Computed values

3C-SiC (F-43m), Al on Si's site next to C on Si's site, 3C polytype, charge 0, spin 1/2, about Cs symmetry, nucleus: Si with 4 C at 1.88 to 1.93 Å, 3.31 Å from the atom with the most spin, mean of 2 alike; r²SCAN on HSE06 geometries; atomic spin population (Voronoi partitioning) -0.002 electrons